DFT results

[PBEsol ΔSCF on r2SCAN+rVV10 geometries] bare Rh(111), surface Rh atom (bonded to 9 Rh, and to Ge of the adsorbate; level with the adsorbate-free surface's top heavy atom) beside reacted GeCl4 (split into Ge (on Rh) and 4 × Cl (on Rh)), coverage 1.01 per nm² (remark: its lab check passed, but had no case like this; other products may be lower): rhodium 3d5/2 electron binding energy below the Fermi level after calibration against a single experimental peak = 306.85 eV, Rh 3d5/2 chemical shift referenced to the substrate's own Rh 3d5/2 line = -0.37 eV